Simulation summary

We ran GGA-PBEsol on francium nickel hydride (FrNiH) (No. 63) and found that its density of states within about 0.2 eV of the Fermi level is 0.409 states/eV per atom.